Computed values

compound	space group	case	method	result	experiment
TaNbC2 (tantalum niobium carbide)	P-6	-	DFT-PBEsol	unit-cell edge length a 5.246 Å; c lattice constant 6.006 Å; calculated density 10.37 g/cm³; average nearest-neighbour interatomic distance 2.155 Å; shortest bond length from Nb to its first coordination sphere 2.177 Å; distance from Nb to its farthest first-shell neighbor 2.198 Å	-
TiSi2O6	C2	(001) in-plane biaxial strain of +0.75%	DFT-PBE	unit-cell edge length a 9.544 Å; unit cell dimension b 5.090 Å; c lattice constant 5.751 Å; calculated density 2.378 g/cm³; average nearest-neighbour interatomic distance 1.653 Å; shortest bond length from Ti to its first coordination sphere 1.814 Å	-
MgSiSb2	Pna21	-	DFT-PBEsol	unit-cell edge length a 7.470 Å; unit cell dimension b 8.958 Å; c lattice constant 7.192 Å; calculated density 4.084 g/cm³; average nearest-neighbour interatomic distance 2.629 Å	-
ZrTiO4 (zirconium titanium oxide)	P2/c	-	DFT-PBE	unit-cell edge length a 5.520 Å; unit cell dimension b 5.536 Å; c lattice constant 5.834 Å; calculated density 4.277 g/cm³; average nearest-neighbour interatomic distance 1.964 Å; lattice angle β of the conventional cell 117.8 °	ZrTiO4 (orthorhombic, Pbcn): density 5.15 g/cm³ (theoretical density from unit cell)
NiSnNb2O8 (nickel tin niobium oxide)	C2/m	(001) in-plane biaxial strain of -0.5%	DFT-PBE	unit-cell edge length a 8.856 Å; unit cell dimension b 5.892 Å; c lattice constant 6.414 Å; calculated density 4.875 g/cm³; average nearest-neighbour interatomic distance 1.880 Å; shortest bond length from O to its first coordination sphere 1.777 Å	-
WMo3S8 (tungsten molybdenum sulfide)	-	2D sheet, uniaxially strained by +3% along a shortest lattice vector	DFT-r2SCAN	unit-cell edge length a 3.279 Å; unit cell dimension b 10.94 Å; average nearest-neighbour interatomic distance 2.397 Å; thickness excluding van der Waals radii 3.089 Å; shortest bond length from W to its first coordination sphere 2.392 Å; distance from W to its farthest first-shell neighbor 2.425 Å	-
CaCrO4	I41/amd	-0.75% biaxial strain in the (001) plane	DFT-PBE	unit-cell edge length a 7.282 Å; c lattice constant 6.340 Å; calculated density 3.083 g/cm³; average nearest-neighbour interatomic distance 1.780 Å; shortest bond length from Cr to its first coordination sphere 1.656 Å; distance from Cr to its farthest first-shell neighbor 1.656 Å	unstrained CaCrO4 (I41/amd): density 3.22 g/cm³ (293 K); unstrained CaCrO4 (chromatite, I41/amd): a = 7.242, c = 6.29 Å
LaPbAlNbO6	F-43m	-	DFT-PBE	unit-cell edge length a 7.900 Å; calculated density 7.571 g/cm³; average nearest-neighbour interatomic distance 2.104 Å; shortest bond length from La to its first coordination sphere 2.794 Å; distance from La to its farthest first-shell neighbor 2.794 Å	-
Pb2HfTiO6 (lead hafnium titanium oxide)	P4mm	(001) in-plane biaxial strain of +1%	DFT-PBEsol	unit-cell edge length a 5.680 Å; c lattice constant 4.145 Å; calculated density 9.148 g/cm³; average nearest-neighbour interatomic distance 2.049 Å; shortest bond length from Ti to its first coordination sphere 1.761 Å; distance from Ti to its farthest first-shell neighbor 1.978 Å	-
PtPdGeSi	Pm	+3% biaxial strain in the (010) plane	DFT-PBEsol	unit-cell edge length a 5.846 Å; unit cell dimension b 3.409 Å; c lattice constant 6.252 Å; calculated density 10.72 g/cm³; average nearest-neighbour interatomic distance 2.480 Å; shortest bond length from Pd to its first coordination sphere 2.450 Å	-
TiTaGeSi3	C2	(100) in-plane biaxial strain of -1.2%	DFT-PBE	unit-cell edge length a 4.873 Å; unit cell dimension b 8.331 Å; c lattice constant 4.914 Å; calculated density 7.313 g/cm³; average nearest-neighbour interatomic distance 2.554 Å; shortest bond length from Si to its first coordination sphere 2.521 Å	-
InGaN2	P3m1	-	DFT-PBEsol	unit-cell edge length a 3.354 Å; c lattice constant 5.501 Å; calculated density 6.587 g/cm³; average nearest-neighbour interatomic distance 1.993 Å	-
Si4CGe3	Amm2	-0.8% uniaxial strain along [010]	DFT-PBEsol	unit-cell edge length a 3.714 Å; unit cell dimension b 7.413 Å; c lattice constant 10.57 Å; calculated density 3.906 g/cm³; average nearest-neighbour interatomic distance 2.161 Å; shortest bond length from Si to its first coordination sphere 1.982 Å	-
Mg4SiGe	P4/mmm	-	DFT-PBE	unit-cell edge length a 4.517 Å; c lattice constant 6.381 Å; calculated density 2.524 g/cm³; average nearest-neighbour interatomic distance 2.762 Å; shortest bond length from Ge to its first coordination sphere 2.770 Å; distance from Ge to its farthest first-shell neighbor 2.770 Å	-
Mg2CdHg2Te5 (magnesium cadmium mercury telluride)	I-4m2	(110) in-plane biaxial strain of -1.5%	DFT (LDA)	unit-cell edge length a 4.574 Å; c lattice constant 31.30 Å; calculated density 6.089 g/cm³; average nearest-neighbour interatomic distance 2.765 Å; shortest bond length from Hg to its first coordination sphere 2.787 Å; distance from Hg to its farthest first-shell neighbor 2.790 Å	-
ZrTi3MoN5 (zirconium titanium molybdenum nitride)	R3m	(0001) in-plane biaxial strain of -0.8%	DFT-PBEsol	unit-cell edge length a 2.998 Å; c lattice constant 37.78 Å; calculated density 6.789 g/cm³; average nearest-neighbour interatomic distance 2.122 Å; shortest bond length from Zr to its first coordination sphere 2.220 Å; distance from Zr to its farthest first-shell neighbor 2.240 Å	-